First-principles data

TiTcO4 (P2/c)
functional: r2SCAN+U
remark: not an altermagnet
current spin polarization P (maximized over direction): 0.00 %
maximum altermagnetic spin splitting: 0.00 eV
average altermagnetic spin splitting: 0.000 eV

Ni7Co3 (C2/m)
functional: r²SCAN
remark: not an altermagnet
current spin polarization P (maximized over direction): 0.00 %
maximum altermagnetic spin splitting: 0.00 eV
average altermagnetic spin splitting: 0.000 eV

GaV2O5 (P-1)
functional: r2SCAN+U
remark: not an altermagnet
current spin polarization P (maximized over direction): 0.00 %
maximum altermagnetic spin splitting: 0.00 eV
average altermagnetic spin splitting: 0.000 eV

ZrCu2O4 (I41/a)
functional: r²SCAN
remark: not an altermagnet, but too close in energy to one to be ranked
current spin polarization P (maximized over direction): 0.00 %
maximum altermagnetic spin splitting: 0.00 eV
average altermagnetic spin splitting: 0.000 eV

Ba2VO4 (P21/c)
functional: r2SCAN+U
current spin polarization P (maximized over direction): 0.00 %
maximum altermagnetic spin splitting: 0.00 eV
average altermagnetic spin splitting: 0.000 eV
stabilization energy of the best altermagnetic state over the best non-altermagnetic state: -1.3 meV per magnetic atom

β-FeMoO4 (C2/m)
functional: r2SCAN+U
remark: not an altermagnet
current spin polarization P (maximized over direction): 0.00 %
maximum altermagnetic spin splitting: 0.00 eV
average altermagnetic spin splitting: 0.000 eV

V10BaO17 (C2/c)
functional: r2SCAN+U
remark: not an altermagnet
current spin polarization P (maximized over direction): 0.00 %
maximum altermagnetic spin splitting: 0.00 eV
average altermagnetic spin splitting: 0.000 eV

MnO (Pbca)
functional: r2SCAN+U
current spin polarization P (maximized over direction): 0.00 %
maximum altermagnetic spin splitting: 0.00 eV
average altermagnetic spin splitting: 0.000 eV
stabilization energy of the best altermagnetic state over the best non-altermagnetic state: -3.4 meV per magnetic atom

Fe2Se3 (C2/c)
functional: r²SCAN
current spin polarization P (maximized over direction): 0.00 %
maximum altermagnetic spin splitting: 0.00 eV
average altermagnetic spin splitting: 0.000 eV

CaMnO(AsO4) (C2/c)
functional: r²SCAN
remark: not an altermagnet
current spin polarization P (maximized over direction): 0.00 %
maximum altermagnetic spin splitting: 0.00 eV
average altermagnetic spin splitting: 0.000 eV

PrCoCH (P42/mmc)
functional: r²SCAN
remark: not an altermagnet
current spin polarization P (maximized over direction): 0.00 %
maximum altermagnetic spin splitting: 0.00 eV
average altermagnetic spin splitting: 0.000 eV

MoPO4·H2O (C2/c)
functional: r²SCAN
remark: not an altermagnet
current spin polarization P (maximized over direction): 0.00 %
maximum altermagnetic spin splitting: 0.00 eV
average altermagnetic spin splitting: 0.000 eV

NiAsO4 (P21/c)
functional: r2SCAN+U
remark: not an altermagnet
current spin polarization P (maximized over direction): 0.00 %
maximum altermagnetic spin splitting: 0.00 eV
average altermagnetic spin splitting: 0.000 eV

Fe4Al5 (I4/mmm)
functional: r²SCAN
remark: not an altermagnet
current spin polarization P (maximized over direction): 0.00 %
maximum altermagnetic spin splitting: 0.00 eV
average altermagnetic spin splitting: 0.000 eV

CoFeTb2Si2 (Pmn21)
functional: r²SCAN
current spin polarization P (maximized over direction): 9 %
maximum altermagnetic spin splitting: 0.22 eV
average altermagnetic spin splitting: 0.034 eV
stabilization energy of the best altermagnetic state over the best non-altermagnetic state: 1.7 meV per magnetic atom

Zr2Mn2YLi3N6 (Pc)
functional: r²SCAN
remark: not an altermagnet
current spin polarization P (maximized over direction): 0.00 %
maximum altermagnetic spin splitting: 0.00 eV
average altermagnetic spin splitting: 0.000 eV